crystal & symmetry & system & theory & remark & result & lab value \\
\hline
rock-salt ZrN & Fm-3m & (001) surface, 6.9 Å film & LDA & - & density of states within about 0.2 eV of the Fermi level 0.307 states/eV per atom & - \\
Mo1 Ti1(100) surface & Cmmm, orthorhombic & slab thickness = 9.5 Å & PBE & - & density of states within about 0.2 eV of the Fermi level 1.359 states/eV per atom & - \\
corundum-type Ti$_2$O$_3$(0001) surface & - & slab thickness = 9.3 Å & PBEsol & - & density of states within about 0.2 eV of the Fermi level 1.012 states/eV per atom & - \\
ordered TiSi$_{0.5}$Ge$_{1.5}$(100) surface & C2, monoclinic & slab thickness = 6.5 Å & rev-vdW-DF2 & - & density of states within about 0.2 eV of the Fermi level 0.677 states/eV per atom & - \\
S1 Se1 Ti1 & P3m1, trigonal & isolated sheet, thickness of 3 layers & PBEsol & - & density of states within about 0.2 eV of the Fermi level 0.247 states/eV per atom & - \\
Y2C & - & (11-20) film, about 7 Å thick & LDA & - & density of states within about 0.2 eV of the Fermi level 0.930 states/eV per atom & - \\
rock-salt MnO & Fm$\bar{3}$m, cubic & - & PBE & not the ground state & density of states within about 0.2 eV of the Fermi level 0.453 states/eV per atom; mean Fermi velocity 3.448 10⁵ m/s; spin polarisation near the Fermi level 42.72 %; largest spin moment on one atom 4.321 μB & ordered moment 5 μB (for Mn, neutron diffraction) \\
Al1 Tb3 & Pm$\bar{3}$m, cubic & - & PBE & - & density of states within about 0.2 eV of the Fermi level 4.191 states/eV per atom; mean Fermi velocity 0.785 10⁵ m/s; spin polarisation near the Fermi level -72.32 %; largest spin moment on one atom 5.741 μB & - \\